Computed values

η-TiNi3 in P63/mmc, (0001) surface, 10.3 Å film / DFT-LDA (remark: doubtful) / electron work function 5.2 eV
ordered In0.5Al0.5S in #62, neutral V_{Al}, supercell size: 32 atoms, reference: pure elements / HSE06 hybrid DFT (remark: doubtful: it includes the strain energy of another functional's geometry) / defect formation energy 2.1 eV
MnSbTe in P21/c / DFT (PBEsol) / volume 21 A^3/atom
ZnAl2SeTe3 in P1, neutral Zn vacancy, 35-atom cell / optB88-vdW (remark: doubtful) / net spin magnetic moment per cell 0.272 μB / maximum local spin moment 0.258 μB
K3NbO2S2 in #42 / HSE06 hybrid DFT / calculated bandgap 4.2 eV
IrNiSe4 in C2/m, S substituting for Se (next to 2 Ir and 1 Ni), 1 in 24 / r2SCAN+D3(BJ) / electronic DOS in a window of about ±0.4 eV centered on the Fermi energy 0.412 states/eV per atom
Ba2N2At in C2/c, (010) surface, 6.6 Å film / HSE06 hybrid DFT (remark: doubtful: it includes the strain energy of another functional's geometry) / specific surface energy 0.3 J m-2
CrB-type ScSi(100) surface, 4.0 Å thick layer / HSE06 hybrid DFT (remark: doubtful: it includes the strain energy of another functional's geometry) / specific surface energy 1.9 J m-2
ordered Cd0.4Zn0.6Te in #8, neutral H_{i}, 30-atom simulation cell / PBEsol+D3(BJ) / net spin magnetic moment per cell 1 μB
Ga4AlN4P in #44, neutral V_{P}, supercell size: 50 atoms, reference: pure elements / r2SCAN+D3(BJ)+SOC (remark: doubtful: it includes the strain energy of another functional's geometry) / defect formation energy -0.1 eV
BaYIn2 in #123, La_{Ba}, sublattice concentration 1/8 / r2SCAN+SOC / substitution energy E_sub 0.1 eV
Ni3Cu4(100) surface in #12, 4.1 Å thick layer / DFT (PBEsol) / magnetization M 0.1 Bohr magnetons per atom